Calculated properties

r2SCAN+rVV10 predicts that tetrakis(dimethylamido)molybdenum adsorbed on a full inhibitor layer of bis(dimethylamino)dimethylsilane (bound by SiMe2(NMe2)2 + H* → SiC4H12N* + C2H7N; 2.1 per nm²), less one molecule per cell, on amorphous SiO2 with 4.1 OH per 100 Å² of surface (1.45 nm² surface unit cell) (remark: one patch of a glass that a learned potential made; the reference layer relaxed to a lower form; the slab has a lower form) has a shortest H···H distance between the molecule and an inhibitor of 2.18 angstrom, a vertical position of the precursor's Mo atom relative to the topmost non-hydrogen atom of the unperturbed layer, positive above of 1.3 angstrom and a net Bader charge of the adsorbed molecule of 0.01 e. r2SCAN+rVV10 predicts that the reaction [C6H5N]H* + NiCp2 → [C6H5N]Ni(C5H5)* + CpH (NiCp2 = bis(cyclopentadienyl)nickel) at a full inhibitor layer of aniline (bound by aniline → C6H6N* + ½ H2; 4.5 per nm²), less one molecule per cell, on clean TiN(100) surface (1.78 nm² surface unit cell) (remark: a spectator ligand has slipped on or left its metal) has a partial charge of the reacting N atom at the transition state from Bader analysis of -1.28 e, a partial charge of the reacting H atom at the transition state from Bader analysis of 0.30 e, a partial charge of the reacting Ni atom at the transition state from Bader analysis of 0.95 e and a partial charge of the reacting C atom at the transition state from Bader analysis of -0.24 e. transition-state theory on optB88-vdW//r2SCAN+rVV10 predicts that the reaction [C2H5O]* + MoF6 → F* + [C2H5O]MoF5* at a full inhibitor layer of ethanol (bound by EtOH → C2H5O* + ½ H2; 6.7 per nm²), less one molecule per cell, on bare W(110) (1.48 nm² cell, gas at 10 Pa) (remark: not checked against measurements; each molecule is taken to wait as the bound ion; from a constrained structure, not a true saddle; other bonds change too; the reference layer relaxed to a lower form; the top is only an upper limit; the top may be a constrained point on the way into the layer; with estimated vibrations) has a log10 of the reverse rate constant in s⁻¹ at 400 °C of -0.1 and a log10 of the reaction probability per impingement at T = 400 °C of 0.0. optB88-vdW//r2SCAN+rVV10 gives the reaction O-[C6H11]* + MoO2Cl2 → O-MoOCl2(O[C6H11])* at a full inhibitor layer of 3-hexyne (bound by hexyne + H* → C6H11*; 2.5 per nm²), less one molecule per cell, on amorphous HfO2 with 6.7 OH per 100 Å² of surface (1.19 nm² surface unit cell) (remark: not checked against measurements; from a constrained structure, not a true saddle; one patch of a glass that a learned potential made) a transition-state energy relative to the separated reactants of 0.56 eV and an E_TS − E_IS, with the adsorbed state as initial state (IS) of 1.60 eV. r2SCAN+rVV10 gives the reaction Hf(OiPr)4 → C12H27HfO4* + H* (by C-H scission; Hf(OiPr)4 = tetraisopropoxohafnium) at a full inhibitor layer of acetic acid (bound by AcOH → C2H3O2* + ½ H2; 6.7 per nm²), less one molecule per cell, on clean (111) facet of Cu (1.48 nm² surface unit cell) (remark: the inhibitors move aside, over an unknown barrier) a partial charge of the reacting C atom at the transition state from Bader analysis of 0.82 e and a partial charge of the reacting H atom at the transition state from Bader analysis of -0.20 e. r2SCAN+rVV10 predicts that the reaction O-H* + HfCp(NMe2)3 → O-Hf(NMe2)3* + CpH (with further changes of bonds; HfCp(NMe2)3 = (cyclopentadienyl)tris(dimethylamido)hafnium) on hydroxylated rutile SnO2(110) carrying 4.7 terminal OH per nm² and 4.7 bridging OH per nm² (1.29 nm² surface unit cell) (remark: not checked against measurements; sensitive to the slab's thickness; the gaseous product is hardly bound there) has a reaction energy from the separated reactants to the adsorbed products of 0.06 eV. r2SCAN+rVV10 predicts that the reaction [C6H5N]H* + Hf(NMe2)4 → [C6H5N]Hf(NMe2)3* + HNMe2 (Hf(NMe2)4 = tetrakis(dimethylamido)hafnium) at a full inhibitor layer of aniline (bound by aniline → C6H6N* + ½ H2; 3.3 per nm²) on clean (10-10) facet of Ru (0.92 nm² surface unit cell) (remark: not checked against measurements; crowded by its periodic images; r2SCAN+rVV10's magnetism here may be an artefact) has an E_TS − E_IS, with the adsorbed state as initial state (IS) of 1.59 eV.